DFT results

| crystal | case | functional | magnetic moment per atom [μ_B/atom] | experiment |
|---|---|---|---|---|
| L21 AlCo2Ta | [110] axis strained uniaxially by -1.5% | TPSS | 0.50 | unstrained AlCo2Ta (L2_1, Fm-3m): saturation moment per atom = 0.375 μB |